Simulation summary

orthorhombic B3NbTa (space group Amm2) was studied in optB88-vdW, where its density of states within about 0.2 eV of the Fermi level equals 0.266 states/eV per atom.
orthorhombic Ir2V3Zr3 (space group Pmm2) was studied in GGA-PBEsol, where its volume equals 16 Å³/atom.
Within r²SCAN, an ultrathin sheet of InSe is found to have an ionization energy of 6.2 eV.
monoclinic Nb2PdTe6 (space group C2/m) (-1.5% [010] uniaxial strain) was studied in vdW-DF-cx, where its density of states within about 0.2 eV of the Fermi level equals 0.266 states/eV per atom.
Within GGA-PBEsol, rhombohedral ordered Cd0.6Mg0.4Te (space group R3m) (+1.6% isotropic strain within the (0001) plane) is found to have a mean electron mass of 0.09 m_e.
Within M05, Ge3Cl8 (space group F-43c) (at 6 GPa) is found to have a theoretical smallest direct gap of 5.863 eV.
orthorhombic Br4HgLi2 (space group Ama2) was studied in PET-OMAD-S (machine-learned potential), where its energy of formation equals -1.2 eV/atom.
tetragonal AuNi2Ti (space group P4/mmm) was studied in LAK (remark: doubtful: it includes the strain energy of another functional's geometry), where its energy of formation equals -0.1 eV/atom.
Ba2Sr2Se3Te (space group Pmmm) (-1% biaxial strain in the (001) plane) was studied in HSE, where its theoretical smallest direct gap equals 2.562 eV, its energy relative to the unstrained cell equals 1.719 meV/atom and its mean in-plane stress, positive in tension equals -0.770 GPa.
Within HSE, monoclinic AuBr2ClCs2Rb2 (space group P2/m) is found to have a theoretical band gap of 3.9 eV.
WPd6Au2 (space group C2/m) was studied in PBEsol+DMFT, where its theoretical band gap equals 0.0 eV.
BaCaTi2O6 (space group Pmm2) was studied in r2SCAN+SOC, where its theoretical smallest direct gap equals 2.876 eV.
Within GGA-PBEsol, monoclinic O9Pb3SnTi2 (space group Cm) (-4.5% [001] uniaxial strain) is found to have a mean electron mass of 1.33 m_e.
Within MACE-MPA-0 (machine-learned potential), Nb15Ga (space group Pm-3m) is found to have an energy of formation of 0.0 eV/atom.
monoclinic AsBiGe2Sr4Tl2 (space group Pm) was studied in GGA-PBEsol, where its mean distance from the Tl site to its 3 nearest neighbours equals 2.832 Å.
tetragonal FeO4Sb (space group I4_1md) (-2.4% isotropic strain within the (001) plane) was studied in GGA-PBEsol, where its theoretical band gap equals 0.0 eV.
cubic GeIr2Ti (space group Fm-3m) was studied in vdW-DF2 (remark: without LO-TO splitting), where its top optical phonon equals 165 cm-1.
Within SOGGA11, delafossite CoO2Pt is found to have a volume of 10 Å³/atom.
tetragonal Ni2PtZr5 (space group P-4m2) was studied in SevenNet-0 (machine-learned potential), where its energy of formation equals -0.3 eV/atom.
orthorhombic FI3 (space group Cmc2_1) was studied in rev-vdW-DF2, where its energy of formation equals -0.8 eV/atom.
rhombohedral IrNb7 (space group R-3m) was studied in GGA-PBEsol, where its elastic constant C33 equals 299.6 GPa, its elastic constant C44 equals 81.95 GPa, its Poisson's ratio (Hill average) equals 0.337, its longitudinal speed of sound in a polycrystal equals 5.462 km/s, its transverse speed of sound in a polycrystal equals 2.711 km/s and its elastic Debye temperature equals 352.6 K.
Within HSE, cubic BeS4Zn3 (space group P-43m) is found to have a theoretical band gap of 4.0 eV.
tetragonal AlNTa (space group P4/nmm) was studied in GGA-PBEsol (remark: without LO-TO splitting), where its top optical phonon equals 633 cm-1.
Within HSE, trigonal Pb3S8Zn5 (space group P3m1) is found to have a theoretical band gap of 0.7 eV.
Within r2SCAN+D3(BJ), YOBr (space group R-3m) is found to have a volume of 21 Å³/atom.
Sc4Au4Te7Se (space group R3m) was studied in MN15-L, where its mean electron mass equals 0.36 m_e.
cubic LiRhSnZr (space group F-43m) was studied in GGA-PBEsol, where its energy of formation equals -0.8 eV/atom.
tetragonal Cu3Ga2Sb (space group P4/mmm) was studied in r²SCAN, where its density equals 7.985 g/cm³, its mean distance to the nearest neighbour equals 2.649 Å, its lattice constant a equals 3.110 Å, its lattice constant c equals 9.712 Å and its mean distance from the Ga site to its 12 nearest neighbours equals 2.736 Å.
Within MACE-MPA-0 (machine-learned potential), hexagonal N2WZn (space group P6_3mc) is found to have a volume of 11 Å³/atom.
cubic Co4IrTa (space group F-43m) (+0.75% isotropic strain within the (001) plane) was studied in GGA-PBEsol, where its density equals 14.09 g/cm³, its mean distance to the nearest neighbour equals 2.448 Å, its shortest distance from Co to its first shell of neighbours equals 2.314 Å, its longest distance from Co to its first shell of neighbours equals 2.355 Å and its strain normal to the (001) plane equals -0.682 %.
Within BEEF-vdW, orthorhombic BiLa2Te (space group Cmme) (+1.5% biaxial strain in (001), no Poisson relaxation) is found to have a density of states within about 0.4 eV of the Fermi level of 0.799 states/eV per atom.
Within GW (G₀W₀@HSE06), hexagonal AsBaCaH (space group P6_3mc) is found to have a theoretical band gap of 2.9 eV.